Crystal	Space group	Theory	Remark	Energy of mixing from TiZn2Al5 and ZrZn2Al5 in the C2/m structure [meV/atom]
ordered Zr0.5Ti0.5Zn2Al5	P-1	BEEF-vdW	doubtful: it includes the strain energy of another functional's geometry	6.070